Formula	Space group	System	Functional	Result
PtNi2	-	(010) film, about 11 Å thick, with Pd for the outermost Ni	DFT-LDA	density of states within about 0.2 eV of the Fermi level 1.632 states/eV per atom; spin polarisation near the Fermi level -49.02 %; largest spin moment on one atom 0.718 μB
HfTiNbSn	-	(110) slab, about 12 Å thick, with Al for the outermost Sn	DFT (r2SCAN)	density of states within about 0.2 eV of the Fermi level 0.969 states/eV per atom
LaPdGe2Si	-	(100) slab, about 11 Å thick (on the ordered crystal's own axes), with Y for the outermost La	DFT (r2SCAN)	density of states within about 0.2 eV of the Fermi level 0.285 states/eV per atom
CrB-type VB	Cmcm	(100) surface, 7.5 Å film	SCAN+rVV10	density of states within about 0.2 eV of the Fermi level 0.683 states/eV per atom
InPd4Sb3 (010)	Imm2, #44	11.2 Å film	r²SCAN+rVV10	density of states within about 0.2 eV of the Fermi level 0.578 states/eV per atom
V7Si (100)	I4/mmm, #139	8.4 Å film	hybrid DFT (HSE06)	density of states within about 0.2 eV of the Fermi level 0.689 states/eV per atom
Pd5Se4	P21/c	(010) surface, 9.2 Å film	vdW-DF2	density of states within about 0.2 eV of the Fermi level 0.592 states/eV per atom
Mn6Co5Ni (001)	Immm, #71	6.0 Å film	r²SCAN+rVV10	density of states within about 0.2 eV of the Fermi level 0.545 states/eV per atom; largest spin moment on one atom 3.753 μB